DFT results

FeRu5Ti6 (Immm) by r²SCAN => first-neighbor distance r(Ti–Fe) 2.61 Å, first-neighbor distance r(Ti–Ru) 2.61 Å
C14H10BrNO2 (P-1) by r²SCAN+rVV10 => first-neighbor distance r(C–H) 1.08 Å, first-neighbor distance r(C–O) 1.21 Å, nearest-neighbour spacing d(C–C) 1.37 Å, first-neighbor distance r(C–N) 1.37 Å, first-neighbor distance r(C–Br) 1.90 Å